Computed values

compound & case & theory & remark & result \\
\hline
AlF$_{3}$/α-AlF$_{3}$(01$\bar{1}$2) with one AlF$_{3}$ unit added & ligand transfer F* + SiBr4 → Br* + SiFBr3, which hands Br to the added Al atom (originally bonded to 5 F), 1.92 nm² surface cell & ωB97M-V//r2SCAN+rVV10 & not checked against measurements; the product has a lower form & energy of the separated products relative to the separated reactants 0.17 eV; desorption energy (E$_{des}$) of the gas-phase product 0.67 eV \\
hydroxylated α-cristobalite SiO$_{2}$(101) with 4.9 single silanols per nm² & reaction O-H* + BCl3 → O-BCl2* + HCl (first ligand exchange), 1.63 nm² surface cell & r2SCAN+rVV10 & not checked against measurements; other bonds change too & reaction energy with both reactants and products at infinite separation -0.62 eV; reaction energy to the adsorbed product state, referenced to the separated reactants, before desorption -1.07 eV; E$_{des}$ of the gaseous product 0.45 eV \\
clean (0001) surface of ruthenium & reaction MoCl5 → MoCl4* + Cl* at a full inhibitor layer of butanethiol (bound by BuSH → C4H9S* + ½ H2; 5.7 per nm²), 1.57 nm² supercell & r2SCAN+rVV10 & not checked against measurements; the inhibitors move aside, over an unknown barrier & reaction energy before product desorption, relative to the separated reactants -1.82 eV \\
the reaction Mo((CH3)3CN)2Cl2* → Mo((CH3)3CN)2Cl* + Cl* on Mo(110) & - & optB88-vdW//rev-vdW-DF2 & this method puts whole depositions too far uphill & ΔE$_{rxn}$ (species adsorbed separately) -0.10 eV \\
SiH$_{3}$I* -> SiH$_{3}$* + I* on RhSi(011) with the MnP structure, Si-terminated, in the b < a < c setting & - & r2SCAN+rVV10//rev-vdW-DF2 & not checked against measurements; a pose with a barely broken bond is lower & ΔE$_{rxn}$ (species adsorbed separately) -1.10 eV \\
TiSi(210) surface reaction CH$_{2}$CH* → C$_{2}$H$_{2}$* + H* (Si-terminated slab, cell edges b < c < a) & - & RPBE//rev-vdW-DF2 & not checked against measurements & ΔE$_{rxn}$ (species adsorbed separately) 0.19 eV \\
the reaction Al(CH2CHCH2)(CH3)* → Al(CH3)* + CH2CHCH2* on Al/Ni-terminated NiAl(110) & - & r2SCAN+rVV10//rev-vdW-DF2 & this method puts whole depositions too far uphill & ΔE$_{rxn}$ (species adsorbed separately) -0.10 eV \\
amorphous Al2O3 with 7.2 OH per nm² & reaction O-H* + SiMe3(NEt2) → O-SiMe3* + HNEt2 (SiMe3(NEt2) = (diethylamino)trimethylsilane), 1.11 nm² cell & r2SCAN+rVV10 & not checked against measurements; one patch of a glass that a learned potential made; the slab has a lower form & reaction energy before product desorption, relative to the separated reactants -1.47 eV; reaction energy to the fully separated products, referenced to the separated reactants -1.09 eV; product desorption energy 0.38 eV \\
amorphous SiOCN with 11% H (modelled as Si40O40N18C10H14) & reaction Si-C + H2O → Si-OH + H-C of one molecule with one Si-C bond, at one 1.88 Å bond picked as typical, with the attacked Si bonded to 2 O, 1 N and 1 C, and the leaving C to 4 Si at angles of 105°, 111° and 122° to the bond & PBE0-D3(BJ) on r2SCAN+rVV10 geometries & the same calculation in r2SCAN+rVV10 missed its lab check on reaction energies; the glass is a bond-switching model; other bonds change too & reaction energy relative to the gas-phase molecule and the pristine glass (negative = exothermic) -0.24 eV \\
bond-breaking step that turns adsorbed Al(C$_{2}$H$_{5}$)$_{2}$F into adsorbed Al(C$_{2}$H$_{5}$)$_{2}$ plus fluorine adatom on Al/Ir-terminated IrAl(110) & - & r2SCAN+rVV10//rev-vdW-DF2 & this method puts whole depositions too far uphill & ΔE$_{rxn}$ (species adsorbed separately) 1.05 eV \\
amorphous MoO$_{3}$ with 4.1 × 10¹⁴ OH/cm² (model of Mo native oxide) & reaction O-[C6H11]* + MoCl5 → O-MoCl4* + [C6H11]Cl at a full inhibitor layer of 3-hexyne (bound by hexyne + H* → C6H11*; 2.7 per nm²), less one molecule per cell,, 1.46 nm² supercell & rev-vdW-DF2//r2SCAN+rVV10 & not checked against measurements; one patch of a glass that a learned potential made & reaction energy to the fully separated products, referenced to the separated reactants 0.32 eV \\
β-Si3N4(0001) with 6.0 NH2 and 6.0 NH per nm² & etch step (*N)2SnF2 + HCl(g) → (*N)SnClF2 + *NH (HCl breaking the Sn-N back bond; once the site has reacted with 1 HF; Sn in place of the reacting Si atom; the site also has a dative bond to *NH2), 1.50 nm² cell & RPBE//r2SCAN+rVV10 & not checked against measurements; other bonds change too & reaction energy from separated reactants to product at the most favorable site found -1.00 eV \\
reaction Hf(N(CH3)2)2(NH3)* → Hf(N(CH3)2)2(NH2)* + H* on Hf/N-terminated HfN(100) & - & optB88-vdW//rev-vdW-DF2 & this method puts whole depositions too far uphill; the program warned about an electronic state & ΔE$_{rxn}$ (species adsorbed separately) -0.90 eV \\
the reaction Mo(NH)Cl4* → Mo(NH)Cl3* + Cl* on Mo/N-terminated β-Mo2N(001) & - & rev-vdW-DF2 & this method puts whole depositions too far uphill; the program warned about an electronic state & ΔE$_{rxn}$ (species adsorbed separately) -0.72 eV \\
a-BN (sp²) & reaction B-N + HF → B-F + H-N of one molecule with one B-N bond, min. found across such bonds & r2SCAN+rVV10 & this method missed its lab check on reaction energies; the glass is a bond-switching model & reaction energy relative to the gas-phase molecule and the pristine glass (negative = exothermic) -3.80 eV \\
SiHF$_{2}$* → SiF$_{2}$* + H* step on the Ni-terminated δ-Ni$_{2}$Si(100) slab (axes b < a < c) & - & RPBE//rev-vdW-DF2 & not checked against measurements & ΔE$_{rxn}$ (species adsorbed separately) 0.36 eV \\